FePd6 (C2/m), (001) surface by DFT-r2SCAN → γ_surf 1.79 J/m^2
rhombohedral nickel titanium sulfide (NiTi6S14) (R-3) by HSE06+D3 → average volume per atom 19.4 Å3/atom
monoclinic Sn3Sb2O8F2 (P2_1/c) by HSE06+D3 → calculated energy band gap 2.62 eV
LiHf2N3 (P-3m1) by DFT-PBEsol → elastic shear modulus 92 GPa, E-modulus 228 GPa
orthorhombic cesium hafnium oxide (Cs2HfO3) (Pnma), (001) slab by r2SCAN+rVV10 → γ_surf 0.30 J/m^2
trigonal Al (aluminum) (P-3m1) by DFT-r2SCAN → incompressibility 80 GPa [lab value: Al (Fm-3m): bulk modulus = 75.5 GPa (293 K)]
tetragonal Pr4YAu2Bi intermetallic (I4/mcm) by r2SCAN+rVV10 (remark: 4f levels left out) → calculated energy band gap 0.00 eV
trigonal Zn2NiRe2TeO14 (P-31c) by r2SCAN+rVV10 → incompressibility 63 GPa